Simulation summary

1. MgHgZnTe3 (P3m1): r2SCAN meta-GGA elastic Debye temperature 174.2 K
2. intermetallic MgY₂NiCu (Cmmm): PET-OMat-S (machine-learned potential) elastic Debye temperature 269.8 K
3. In5NP3As (Imm2): PET-OMat-S (machine-learned potential) elastic Debye temperature 286.7 K
4. ordered Cs₂Sb₁.₅As₁.₅ (Cm): PET-OMat-S (machine-learned potential) elastic Debye temperature 103.9 K
5. CsAlS2 (C2/c): SevenNet-l3i5 (machine-learned potential) elastic Debye temperature 151.4 K
6. indium gallium sulfide (InGaS₃) (R3c): DFT (PBEsol) elastic Debye temperature 297.7 K
7. ordered Zn₀.₂₅Cd₀.₇₅S (P4̄3m): PET-OMat-S (machine-learned potential) elastic Debye temperature 250.8 K
8. ordered PbTe₀.₅S₀.₅ (P4/mmm): PET-OMat-S (machine-learned potential) elastic Debye temperature 182.1 K
9. intermetallic W₆Mo (C2/m): DFT (PBEsol) elastic Debye temperature 384.8 K
10. sodium magnesium vanadium oxide (NaMgVO₄) (Cmcm): CHGNet 0.3.0 (machine-learned potential) elastic Debye temperature 473.7 K
11. ordered Mg₀.₈Cd₀.₂S (I4̄m2): DFT (PBEsol) elastic Debye temperature 305.5 K
12. intermetallic Cu₃Ni (Pm3̄m): MEAM (force field) elastic Debye temperature 385.2 K